Computed values

wurtzite-structure Zn0.67Mg0.33O with 4.17% cation-site occupancy by scandium and 2.08% charge-compensating metal-site vacancies, cell and ions relaxed to zero stress, single Zn29Mg16Sc2O48 SQS cell by PBEsol (remark: not checked against measurements; functionals disagree widely) -> kt² 19.9 %
gaseous GaCl3(thf)⁻, doublet, in loosely held pieces, anion of: trichloro(tetrahydrofuran)gallium by ωB97X-D3(BJ) -> energy of zero-point vibrations 3.323 eV
an O vacancy near the interface of Si2N2O on Si(001), 2.3 Å into the amorphous Si2N2O from interface 2, at a site bonded to 2 Si by HISS (remark: one site in one model; one charge is only metastable; includes a wider rearrangement of the stack; the same calculation in HSE06 missed its lab check) -> energy of the +2/0 charge transition level above the valence-band maximum of silicon -0.41 eV, energy of the +1/0 charge transition level above the valence-band maximum of silicon -0.89 eV
hydroxyl-terminated α-Al2O3(0001), 15.3 bridging OH per nm², reaction O-H* + Al(OiPr)3 → O-Al(OiPr)2* + iPrOH (first ligand exchange), 1.37 nm² surface cell by RPBE//r2SCAN+rVV10 (remark: not checked against measurements) -> adsorption energy before reaction (negative if bound) -0.94 eV, reaction energy at the most stable site found, from separated reactants to separated products -0.72 eV
wurtzite GaN with Sc on 50% of the cation sites, (0001) film at -2% biaxial strain, one quasi-random Ga24Sc24N48 cell, uniform polarization reversal through the layered hexagonal structure by LDA (remark: not checked against measurements) -> activation barrier for ferroelectric switching 264.8 meV per formula unit, total energy change on polarization reversal with the dopant configuration frozen 1.0 meV per formula unit
beta-N4Si3, C interstitial (C_i), charge 0, spin 1, about Cs symmetry, nucleus: N with 3 Si at 1.71 to 1.73 Å, 3.92 Å from the atom with the most spin by r2SCAN on HSE06 geometries (remark: in a test radical the isotropic part was over 25% off the all-electron value) -> a_iso(¹⁴N) 2.79 MHz, ¹⁴N dipolar HFCC A_dip (A∥ = A_iso + 2A_dip) 0.47 MHz
RuCp2 adsorbed on TiN(111), with a full layer of NH in the places of the next N, non-dissociative adsorption, θ = 1.08 nm⁻² by r2SCAN+rVV10 (remark: not checked against measurements; an idealized termination) -> binding energy to the surface (negative if bound) -0.63 eV
amorphous InGaZnO4 with 6.9 OH per 100 Å² of surface, HfCl4 adsorbed, supercell area 1.16 nm², p_gas = 10 Pa by transition-state theory on optB88-vdW//r2SCAN+rVV10 (remark: not checked against measurements; includes a rearrangement of the surface; one patch of a glass that a learned potential made; the adsorbed molecule has a nearly broken bond; the slab has a lower form) -> lg θeq for molecular adsorption at 250 °C, with no reactions considered 0.0
gaseous Ga(NH2), name: amidogallium by ωB97M-V//ωB97X-D3(BJ) -> vertical IE 9.14 eV
Li2Sr3 in P42/mnm, tetragonal, structure optimized with r2SCAN by PBEsol (remark: the structure isn't fully relaxed) -> ρ₀λ product along a (constant mean free path approximation) 35.6 ×10⁻¹⁶ Ω m², (ρ₀λ)_c, constant mean free path 35.6 ×10⁻¹⁶ Ω m², ρλ (constant λ, from direction-averaged σ) 35.6 ×10⁻¹⁶ Ω m²
GaN, vacancy–Sn defect pair (v_N–Sn_Ga), net spin moment: 1 μB for charge +1, 0 μB for charge 0 by r2SCAN + one-dimensional multiphonon theory with HSE06 coupling (remark: such values missed their lab check badly, and real capture can be far faster) -> σn(T = 300 K) for direct multiphonon capture of an electron at a defect of charge +1 7.1e-15 cm²
γ-H3NiZr, at the r2SCAN equilibrium geometry, lattice constants ordered a < c < b by r2SCAN + Boltzmann transport with a constant mean free path (remark: this method missed its lab check) -> Hall carrier concentration nH at 295 K (from the magnitude of the mean RH) 7.18 ×10²² cm⁻³, Hall mobility at 295 K divided by the mean free path in nm 0.606 cm² V⁻¹ s⁻¹